| Formula | Case | Theory | Remark | Result |
|---|---|---|---|---|
| amorphous HfO2 with 6.7 OH per 100 Å² of surface | reaction O-H* + HfCp(OMe)3 → O-Hf(OMe)3* + CpH (HfCp(OMe)3 = (cyclopentadienyl)trimethoxohafnium) at a full inhibitor layer of aniline (bound by aniline + OH* → C6H6N* + H2O; 4.2 per nm²), less one molecule per cell,, A = 1.19 nm² per cell | r2SCAN+rVV10 | one patch of a glass that a learned potential made | H–C distance between the reacting atoms in the transition state 1.30 angstrom; shorter reacting Hf-O distance at the transition state 2.06 angstrom; larger reactive Hf-O separation at the transition state 2.08 angstrom; O–H distance between the reacting atoms in the transition state 1.38 angstrom; shortest reacting Hf–C distance at the TS (of 5) 2.67 angstrom; transition-state Hf···C separation, maximum of 5 reacting pairs 3.38 angstrom |
| model of the native oxide film on cobalt, wurtzite CoO(0001) with bridging OH at a surface density of 5.7 nm⁻² | reaction O-H* + Ru(tmm)(CO)3 → O-Ru(CO)3(tmm·H)* (Ru(tmm)(CO)3 = tricarbonyl(trimethylenemethane)ruthenium) at a full inhibitor layer of aniline (bound by aniline + OH* → C6H6N* + H2O; 3.6 per nm²), less one molecule per cell,, A = 1.40 nm² per cell | r2SCAN+rVV10 | an unconfirmed saddle | H–C distance between the reacting atoms in the transition state 2.16 angstrom; Ru–O distance between the reacting atoms in the transition state 2.76 angstrom; O–H distance between the reacting atoms in the transition state 0.97 angstrom; Ru–C distance between the reacting atoms in the transition state 3.12 angstrom |
| amorphous Si3N4 with 4.3 NH2 and 4.3 NH per nm² | reaction N-H* + Ru(tmm)(CO)3 → N-Ru(CO)3(tmm·H)* (Ru(tmm)(CO)3 = tricarbonyl(trimethylenemethane)ruthenium) at a full inhibitor layer of pinacolborane (bound by HBpin + H* → BC6H12O2* + H2; 1.7 per nm²), 1.16 nm² cell | r2SCAN+rVV10 | one patch of a glass that a learned potential made; the slab has a lower form | H–C distance between the reacting atoms in the transition state 2.16 angstrom; Ru–N distance between the reacting atoms in the transition state 2.85 angstrom; N–H distance between the reacting atoms in the transition state 1.02 angstrom; Ru–C distance between the reacting atoms in the transition state 3.24 angstrom |
| clean (111) facet of Cu | reaction [C3H2N2]H* + Ru(EtCp)2 → [C3H2N2]Ru(EtCp)* + EtCpH (Ru(EtCp)2 = bis(ethylcyclopentadienyl)ruthenium) at a full inhibitor layer of imidazole (bound by imidazole → C3H3N2* + ½ H2; 6.1 per nm²), less one molecule per cell,, A = 1.48 nm² per cell | r2SCAN+rVV10 | a spectator ligand has slipped on or left its metal; an unconfirmed saddle | H–C distance between the reacting atoms in the transition state 1.30 angstrom; Ru–N distance between the reacting atoms in the transition state 2.12 angstrom; N–H distance between the reacting atoms in the transition state 2.84 angstrom; shortest reacting Ru–C distance at the TS (of 5) 2.11 angstrom; transition-state Ru···C separation, maximum of 5 reacting pairs 2.19 angstrom |
| amorphous SiO2 with 4.1 OH per 100 Å² of surface | reaction O-H* + AlHMe2 → O-AlHMe* + CH4 (AlHMe2 = hydridodimethylaluminium) at a full inhibitor layer of (dimethylamino)trimethylsilane (bound by SiMe3(NMe2) + H* → SiC3H9* + C2H7N; 2.8 per nm²), A = 1.45 nm² per cell | r2SCAN+rVV10 | one patch of a glass that a learned potential made; the slab has a lower form | H–C distance between the reacting atoms in the transition state 1.46 angstrom; Al–O distance between the reacting atoms in the transition state 2.83 angstrom; O–H distance between the reacting atoms in the transition state 1.19 angstrom; Al–C distance between the reacting atoms in the transition state 2.04 angstrom |
| disordered RuO2 layer on Ru(0001), with 3.8 OH per nm² (a model of ruthenium's native oxide) | reaction O-H* + Ru(tmm)(CO)3 → O-Ru(CO)3(tmm·H)* (Ru(tmm)(CO)3 = tricarbonyl(trimethylenemethane)ruthenium) at a full inhibitor layer of pyridine (bound by pyridine → pyridine*; 1.9 per nm²), 1.57 nm² cell | r2SCAN+rVV10 | one patch of a glass that a learned potential made; the reference layer relaxed to a lower form | H–C distance between the reacting atoms in the transition state 1.29 angstrom; Ru–O distance between the reacting atoms in the transition state 2.99 angstrom; O–H distance between the reacting atoms in the transition state 1.39 angstrom; Ru–C distance between the reacting atoms in the transition state 2.55 angstrom |
| clean (110) facet of Mo | reaction [C6H5N]H* + InCp → [C6H5N]In* + CpH (InCp = (cyclopentadienyl)indium) at a full inhibitor layer of aniline (bound by aniline → C6H6N* + ½ H2; 2.6 per nm²), A = 1.54 nm² per cell | r2SCAN+rVV10 | an unconfirmed saddle | H–C distance between the reacting atoms in the transition state 1.34 angstrom; In–N distance between the reacting atoms in the transition state 2.43 angstrom; N–H distance between the reacting atoms in the transition state 1.46 angstrom; shortest reacting In–C distance at the TS (of 5) 2.83 angstrom; transition-state In···C separation, maximum of 5 reacting pairs 3.13 angstrom |
| OH-terminated wurtzite ZnO(0001) with a bridging hydroxyl density of 5.6 nm⁻² | reaction O-H* + Ru(EtCp)2 → O-Ru(EtCp)* + EtCpH (Ru(EtCp)2 = bis(ethylcyclopentadienyl)ruthenium) at a full inhibitor layer of (dimethylamino)trimethylsilane (bound by SiMe3(NMe2) + H* → SiC3H9* + C2H7N; 2.8 per nm²), less one molecule per cell,, A = 1.44 nm² per cell | r2SCAN+rVV10 | an unconfirmed saddle; the polar slab has an unscreened field | H–C distance between the reacting atoms in the transition state 1.28 angstrom; Ru–O distance between the reacting atoms in the transition state 1.99 angstrom; O–H distance between the reacting atoms in the transition state 1.36 angstrom; shortest reacting Ru–C distance at the TS (of 5) 2.18 angstrom; transition-state Ru···C separation, maximum of 5 reacting pairs 3.19 angstrom |